[r²SCAN+rVV10] HfZrSe4 (space group C2/m), sheet, 3 layers: calculated minimum direct energy gap = 0.569 eV
[PBE] MgGeP2 (space group I-42d): calculated minimum direct energy gap = 1.525 eV [measured: MgGeP2 (sphalerite, F-43m): band gap = 2.0 eV]
[PBE+D3(BJ)] GaTeCl (space group Pnnm, No. 58), two-dimensional (2D) nanosheet, N = 3 layers: calculated minimum direct energy gap = 2.223 eV
[PBEsol+D3(BJ)] ordered In₀.₆Al₀.₄P₀.₆As₀.₄ (space group R3m, No. 160): calculated minimum direct energy gap = 0.661 eV